Computed values

At the ωB97M-V/SMD//B3LYP-D4 with no outer waters level, [WO(H₂PO₄)(OH)₂(H₂O)₂]⁰(aq) (distorted octahedral, doublet, ligand bound by 1 phosphoryl O, protonated at phosphoryl O ×2; ligand, in any protonation state: phosphate) shows a WBO for the W–phosphoryl O bond of the ligand of 0.49, a W–oxo bond order (Wiberg) of 1.81, a minimum W–OH Wiberg bond order of 0.72, a max Wiberg BO for W–hydroxo bonds of 0.76, a smallest Wiberg bond order among the W–OH2 bonds of 0.22 and a maximum W–OH₂ Wiberg bond index of 0.33.